Computed values

Formula	System	Functional	Remark	Ionisation potential from the bulk valence band maximum averaged over the two faces [eV]
a free-standing (110) film of 8 cation layers cut from monoclinic (P21/c) HfO2	bare	HSE06 on r2SCAN+rVV10 geometries	this method missed its lab check; the k-mesh can miss a band edge	6.86
unsupported 3-cation-layer Hf0.5Zr0.5O2 (001) slab cleaved from the tetragonal P42/nmc phase	Miller indices referred to a 3.6 × 3.6 × 5.2 Å cell, alternating Hf and Zr planes, clean surface	HSE06 on r2SCAN+rVV10 geometries	this method missed its lab check; the k-mesh can miss a band edge	8.71
substrate-free ZrO2 film with a thickness of 6 cation layers, cut parallel to the (100) plane of the polar Pca21 crystal	without surface passivation, polar axis along [001]	one-shot HSE06 on r2SCAN+rVV10 orbitals and geometries	this method missed its lab check; the k-mesh can miss a band edge	8.53